DFT results

oxygen vacancy near the a-Al2O3/a-InGaZnO4 interface, 2.0 Å from interface 1 in a-Al2O3, coordinated by 2 Al and 1 In
functional: r2SCAN
remark: one site in one model; a lower structure may be missing; the same calculation in HSE06 missed its lab check
effective correlation energy U (charge +1): -0.91 eV

interstitial O atom in the vicinity of the a-Al2O3/a-InGaZn4O7 interface, 0.3 Å into the amorphous Al2O3 from interface 2, bonded to 1 Al + 1 O at charge 0, bonded to 2 Al + 1 Ga at charge -2
functional: HSE06
remark: one site in one model; not converged with the cell's size; this method missed its lab check
effective correlation energy U (charge -1): -0.41 eV

interstitial O atom in the vicinity of the a-HfO2/a-In3GaZn2O8 interface, 0.9 Å into the amorphous HfO2 from interface 1, bonded to 2 Hf + 1 O at charge +1, bonded to 1 Hf + 1 In + 1 Zn at charge -2
functional: r2SCAN
remark: one site in one model; the same calculation in HSE06 missed its lab check
effective correlation energy U (charge +1): 1.15 eV
effective correlation energy U (charge 0): 0.61 eV
effective correlation energy U (charge -1): -0.36 eV

holes self-trapped as a peroxide in the +2 charge state in amorphous gallium zinc oxide (Ga:Zn atomic ratio 5:1), on atoms within a few Å of an O site at the VBM, initially bonded to Ga (1.88 Å), Ga (1.91 Å) and Zn (1.92 Å)
functional: DD-PBE0
remark: a learned potential made the glass; not checked against measurements, and a related check on crystals missed; a single hole may be bound too weakly; one site in one model
effective correlation energy U: -0.93 eV

substitutional N at the O site in a-InGaZnO with In:Ga:Zn = 3:1:2, O position, pre-defect bond distances (Å): 1.88 (Ga), 2.01 (Zn), 2.10 (In), 2.16 (In)
functional: r2SCAN
remark: a learned potential made the glass; not checked against measurements, and a related check on crystals missed; a single hole may be bound too weakly; one site in one model; may include the glass's own relaxation
effective correlation energy U: -0.65 eV

self-trapped holes (a peroxide at charge +2) in amorphous InGaZnO4 (cooled at 3 K/ps), on atoms within a few Å of an O site at the top of the valence band, originally bonded to Ga at 1.80 Å, Zn at 1.91 Å, Zn at 1.98 Å
functional: HSE06
remark: a learned potential made the glass; not checked against measurements, and a related check on crystals missed; a single hole may be bound too weakly; one site in one model
effective correlation energy U: -0.31 eV

substitutional N at the O site in a-InGaZnO with In:Ga:Zn = 1:3:2, oxygen position formerly bound to one gallium (1.82 Å) and three zinc atoms (1.99, 2.00, 2.02 Å)
functional: HISS
remark: a learned potential made the glass; not checked against measurements, and a related check on crystals missed; a single hole may be bound too weakly; one site in one model
effective correlation energy U: -0.40 eV

an O vacancy near the interface of amorphous HfO2 on amorphous InGa3Zn2O8, 2.0 Å into the amorphous HfO2 from interface 2, at a site bonded to 3 Hf
functional: TASK
remark: one site in one model; not converged with the cell's size; a charge may be bound only by the small cell; a lower structure may be missing; the same calculation in HSE06 missed its lab check
effective correlation energy U (charge +1): 0.15 eV

oxygen vacancy near the a-SiO2/a-InGaZnO4 interface, site in the amorphous InGaZnO4 film, 1.2 Å off interface 2, CN = 3 (In)
functional: HISS
remark: one site in one model; an unsure charge correction; the same calculation in HSE06 missed its lab check
effective correlation energy U (charge 0): 1.99 eV

interstitial molecular O2 in amorphous indium zinc oxide (In:Zn = 2:1), at a site beside a void where it rests at charge 0 as a triplet O2 molecule, with O bonded to Zn at 2.33 Å, and O bonded to Zn at 2.35 Å
functional: HSE06
remark: a learned potential made the glass; not checked against measurements, and a related check on crystals missed; one site in one model; includes a lasting rearrangement of the glass
effective correlation energy U: 0.28 eV

oxygen vacancy near the a-HfO2/a-SiO2 interface, site in the amorphous HfO2 film, 2.7 Å off interface 1, CN = 3 (Hf)
functional: HISS
remark: one site in one model; includes a wider rearrangement of the stack; not converged with the cell's size; a lower structure may be missing; the same calculation in HSE06 missed its lab check
effective correlation energy U (charge +1): 0.40 eV

self-trapped hole center in a-In2O3 (peroxide configuration, q = +2), on atoms near (within a few Å of) an O site of the highest valence state, which started with In bonds of 2.14, 2.21, 2.31 and 2.31 Å
functional: HSE06 (relaxed in HSE06)
remark: a learned potential made the glass; not checked against measurements, and a related check on crystals missed; one site in one model
effective correlation energy U: -0.36 eV

+2 charged peroxide defect (self-trapped holes) in amorphous indium gallium zinc oxide (In:Ga:Zn = 10:1:1), within a few angstroms of a valence-band-edge oxygen atom, originally with one gallium neighbor at 1.89 Å and indium neighbors at 2.10, 2.25 and 2.38 Å
functional: DD-PBE0
remark: a learned potential made the glass; not checked against measurements, and a related check on crystals missed; a single hole may be bound too weakly; one site in one model; includes a lasting rearrangement of the glass
effective correlation energy U: -0.81 eV

a C dangling bond (backed by three Si) near the interface of SiO2 on the polar faces of 4H-SiC (model 3), 0.9 Å into the 4H-SiC from interface 2, the C face, (000-1), of 4H-SiC against SiO2
functional: HISS
remark: one site in one model; the same calculation in HSE06 failed its lab check
effective correlation energy U (charge 0): 2.35 eV

interstitial H in the SiO2/Si(110) interface region, 5.2 Å inside a-SiO2 from interface 2, coordinated by 1 O (q = +1) or 1 Si (q = -1)
functional: r2SCAN
remark: one site in one model; a lower state of another sort isn't counted; its depth differs with its charge; the same calculation in HSE06 missed its lab check
effective correlation energy U (charge 0): -1.22 eV

N vacancy near the Si3N4/polar-Al0.25Ga0.75N interfaces, 0.8 Å into the Al0.25Ga0.75N from interface 2 (N-face (000-1) Al0.25Ga0.75N against Si3N4), site bonded to 3 Ga + 1 Si
functional: HISS
remark: one site in one model; the same calculation in HSE06 missed its lab check
effective correlation energy U (charge +2): -0.51 eV
effective correlation energy U (charge +1): 2.43 eV
effective correlation energy U (charge 0): 0.15 eV
effective correlation energy U (charge -1): 1.15 eV